{"formula": "HfIrO6Sr2", "sg": "C2/m, #12", "xc": "GGA-PBEsol", "bulk elastic modulus [GPa]": 182}
{"formula": "BaTeSe2", "sg": "P4mm", "xc": "GGA-PBEsol", "bulk elastic modulus [GPa]": 43}
{"formula": "Al2Co8MoTa", "sg": "P3m1, #156", "xc": "GGA-PBEsol", "bulk elastic modulus [GPa]": 242}
{"formula": "Rh3ReAs4", "sg": "Pm", "xc": "MACE-MPA-0 (machine-learned potential)", "bulk elastic modulus [GPa]": 172}
{"formula": "AlGaO8Sb2", "sg": "Cm, #8", "xc": "MACE-MPA-0 (machine-learned potential)", "bulk elastic modulus [GPa]": 156}
{"formula": "Mo4Nb3Ta", "sg": "P4/mmm, #123", "xc": "HSE", "bulk elastic modulus [GPa]": 239}
{"formula": "Sr2ErPt4Ga3", "sg": "P-4m2", "xc": "SevenNet-l3i5 (machine-learned potential)", "bulk elastic modulus [GPa]": 91}
{"formula": "CaIO6Tl", "sg": "P312, #149", "case": "lattice parameters set to BaTlO6I values", "xc": "r²SCAN", "bulk elastic modulus [GPa]": 38}
{"formula": "AlIn4N3P2", "sg": "Cm, #8", "xc": "PET-OMAD-S (machine-learned potential)", "bulk elastic modulus [GPa]": 103}
{"formula": "copper(I) telluride", "sg": "P2_1/c, #14", "xc": "r2SCAN+D3(BJ)", "bulk elastic modulus [GPa]": 80}
{"formula": "Cd5SSe5Zn", "sg": "P3m1, #156", "xc": "Stillinger-Weber (force field)", "bulk elastic modulus [GPa]": 59}
{"formula": "Sb3Sn", "sg": "R-3m, #166", "xc": "SevenNet-0 (machine-learned potential)", "bulk elastic modulus [GPa]": 32}